With DFT (r2SCAN), we obtain for Hf8C3N3S2 [P-3m1, No. 164] a Fermi-level density of states g(E_F) in the presence of SOC of 0.26 per eV per atom and a cohesive energy per atom with spin-orbit coupling (SOC) of 7.22 eV atom⁻¹.
With DFT (r2SCAN), we obtain for Zr2FeIr9 [P4/mmm, No. 123] an average QTAIM atomic volume of Zr of 10.8 Å^3, an average QTAIM atomic volume of Fe of 9.2 Å^3 and an average QTAIM atomic volume of Ir of 16.5 Å^3.
Calculations on Y3Mg3AgAu2 [P-62m, No. 189] with DFT (r2SCAN) yield a theoretical E_g (with SOC) of 0.00 eV.
With r2SCAN+rVV10, we obtain for C6H16ClN [P31c, No. 159] a distance between the nearest hydrogen and nitrogen atoms of 1.05 Å, a distance between the nearest carbon and hydrogen atoms of 1.09 Å and a distance between the nearest hydrogen and chlorine atoms of 2.03 Å.